First-principles data

Q: What does GGA-PBEsol give for CsAlSi (P-6m2)?
A: The compression modulus is 32 GPa.

Task: estimate the GGA-PBEsol result for MoPt2-type CrNi₂.
Answer: compression modulus 259 GPa

Task: estimate the GGA-PBEsol result for K₄Ca₂Cd₂Bi₃Sb (Fmm2).
Answer: compression modulus 21 GPa

Task: estimate the GGA-PBEsol result for RbWF₆ (R-3).
Answer: compression modulus 10 GPa

Q: What does PET-MAD-S 1.6 (machine-learned potential) give for Cs₂BrClF₄ (P2/m)?
A: The compression modulus is 14 GPa.

Q: What does MACE-MPA-0 (machine-learned potential) give for HfTi₃Zn₂ (P-3m1)?
A: The compression modulus is 114 GPa.

Q: What does GGA-PBEsol give for Y₂SiS (R-3m)?
A: The compression modulus is 79 GPa.

Task: estimate the PET-OMat-S (machine-learned potential) result for Sc₃ZrTi₂Co₆ (Cmmm).
Answer: compression modulus 123 GPa

Q: What does SevenNet-0 (machine-learned potential) give for KMgBO₃ (C2/c)?
A: The compression modulus is 70 GPa.

Q: What does GGA-PBEsol give for ScAgPtZn (F-43m)?
A: The compression modulus is 135 GPa.

Q: What does PBEsol+D3(BJ) give for AuAlS₂ (P6₃/mmc)?
A: The compression modulus is 93 GPa.

Q: What does PET-OMat-S (machine-learned potential) give for BaLiSi (P6₃/mmc) (remark: doubtful: it relaxed to a cell whose proportions differ from the given one's by over 8%)?
A: The compression modulus is 27 GPa.

Q: What does MACE-MPA-0 (machine-learned potential) give for SrMg₂H₆ (P4/mmm)?
A: The compression modulus is 40 GPa.

Q: What does HSE06 hybrid DFT give for Mg₄NiTl (I422)?
A: The compression modulus is 54 GPa.

Task: estimate the GGA-PBEsol result for YNbS4 (P2/c).
Answer: compression modulus 79 GPa

Task: estimate the SevenNet-l3i5 (machine-learned potential) result for Sr₃CaCl₄Br₄ (Cm).
Answer: compression modulus 19 GPa

Task: estimate the SevenNet-0 (machine-learned potential) result for Nb3VZn2C2 (P3m1).
Answer: compression modulus 151 GPa

Q: What does GGA-PBEsol give for Ge₅S₃Se₂ (C2/m)?
A: The compression modulus is 69 GPa.

Q: What does PET-OMAD-S (machine-learned potential) give for CaSn3Te4 (Pm-3m)?
A: The compression modulus is 40 GPa.

Q: What does DFT-LDA give for NbCo₃Al₂ (P4/mmm)?
A: The compression modulus is 220 GPa.

Task: estimate the GGA-PBEsol result for Sc2InAlN4 (Cmmm).
Answer: compression modulus 209 GPa

Task: estimate the GGA-PBEsol result for Sc₃Ru₂Au (P4/mmm).
Answer: compression modulus 144 GPa

Q: What does PET-MAD-S 1.6 (machine-learned potential) give for Al₅P₂AsSb₂ (R3m)?
A: The compression modulus is 64 GPa.

Task: estimate the GGA-PBEsol result for BaTiF₆ (Fm-3m).
Answer: compression modulus 45 GPa

Q: What does HSE06 hybrid DFT give for MgRuGa (Cmcm)?
A: The compression modulus is 74 GPa.

Task: estimate the PET-OMAD-S (machine-learned potential) result for Sr₂AuO₂Br (R-3m).
Answer: compression modulus 50 GPa

Task: estimate the GGA-PBEsol result for Sc₄SbGaN₂ (P-6m2).
Answer: compression modulus 118 GPa

Task: estimate the PET-OMat-S (machine-learned potential) result for Hg₂Cd₃S₄Se (R3m).
Answer: compression modulus 50 GPa

Task: estimate the GGA-PBEsol result for Hf₃TiIn (Imm2).
Answer: compression modulus 112 GPa

Q: What does GGA-PBEsol give for Cd₂BeSeTe₂ (Imm2)?
A: The compression modulus is 50 GPa.

Task: estimate the HSE06 hybrid DFT result for ZrAuPb (P-6m2).
Answer: compression modulus 105 GPa

Q: What does PET-OMat-S (machine-learned potential) give for Mn2Bi (P4/nmm) (remark: not the ground state)?
A: The compression modulus is 54 GPa.